Crystal, System, Functional, Remark, Stable charge across the gap of Si [e]
regular Si-Si bond decorated with 2 H near the Si(001)/Si₄O₅N₂ interface, distance from interface 2 into the amorphous Si₄O₅N₂: 0.1 Å, DFT (r2SCAN), one site in one model; shallow levels aren't counted, 0.00